[rev-vdW-DF2] MoAsBr (P-6m2): volume = 19.9 Å³ per atom
[GFN1-xTB (tight binding)] NaAg4Br5 (C2/m), ε_biax = +1.6% in the (001) plane: volume = 24.9 Å³ per atom
[PBEsol] Sc5C3N (P63mc), under an applied pressure of 3 GPa: volume = 14.8 Å³ per atom
[PET-MAD-S 1.6 (machine-learned potential)] YPdIn (F-43m): volume = 24.5 Å³ per atom